First-principles data

PBEsol+DMFT gives VZrS<sub>3</sub>Te (P3m1) a largest lasting moment of a d shell in the paramagnet of 1.286 μB, a largest instantaneous moment of a d shell of 2.151 μB and a mass enhancement of the quasiparticles of 2.373.
PBEsol+DMFT predicts that CaYTiPt<sub>2</sub> (I-4m2) has a largest lasting moment of a d shell in the paramagnet of 0.336 μB, a largest instantaneous moment of a d shell of 1.666 μB and a mass enhancement of the quasiparticles of 1.182.
PBEsol+DMFT predicts that manganese aluminum (Cmcm) has a largest lasting moment of a d shell in the paramagnet of 2.786 μB and a largest instantaneous moment of a d shell of 3.138 μB.
PBEsol+DMFT predicts that MgCoGe (P4/nmm) (under biaxial strain of +0.75% in the (001) plane) has a largest lasting moment of a d shell in the paramagnet of 0.176 μB, a largest instantaneous moment of a d shell of 1.373 μB and a mass enhancement of the quasiparticles of 1.308.
PBEsol+DMFT gives Ta<sub>3</sub>V<sub>3</sub>Se<sub>4</sub> (Amm2) a largest lasting moment of a d shell in the paramagnet of 0.442 μB, a largest instantaneous moment of a d shell of 1.930 μB and a mass enhancement of the quasiparticles of 1.279.
PBEsol+DMFT predicts that ZrCo<sub>2</sub>P<sub>2</sub> (P-3m1) (+2% axial strain in the [11-20] direction) has a largest lasting moment of a d shell in the paramagnet of 0.142 μB, a largest instantaneous moment of a d shell of 1.387 μB and a mass enhancement of the quasiparticles of 1.237.
PBEsol+DMFT gives Nb4GePN2 (P-6m2) a largest lasting moment of a d shell in the paramagnet of 0.105 μB, a largest instantaneous moment of a d shell of 1.683 μB and a mass enhancement of the quasiparticles of 1.085.
PBEsol+DMFT gives MoAlOCl<sub>4</sub> (C2) (at the lattice parameters of MoTlOCl<sub>4</sub>) a largest lasting moment of a d shell in the paramagnet of 2.827 μB and a largest instantaneous moment of a d shell of 3.058 μB.
PBEsol+DMFT predicts that RuAgZnSn (F-43m) has a largest lasting moment of a d shell in the paramagnet of 0.175 μB, a largest instantaneous moment of a d shell of 1.415 μB and a mass enhancement of the quasiparticles of 1.191.
PBEsol+DMFT gives NbPt3 (P4/mmm) a largest lasting moment of a d shell in the paramagnet of 0.093 μB, a largest instantaneous moment of a d shell of 1.710 μB and a mass enhancement of the quasiparticles of 1.031.
PBEsol+DMFT predicts that AuNiTe<sub>2</sub> (R-3m) (at the lattice parameters of AgNiTe<sub>2</sub>) has a largest lasting moment of a d shell in the paramagnet of 0.124 μB, a largest instantaneous moment of a d shell of 1.003 μB and a mass enhancement of the quasiparticles of 1.196.
PBEsol+DMFT gives SrCuO<sub>2</sub> (Cmcm) (at p = 7.5 GPa) a largest lasting moment of a d shell in the paramagnet of 0.785 μB and a largest instantaneous moment of a d shell of 0.918 μB.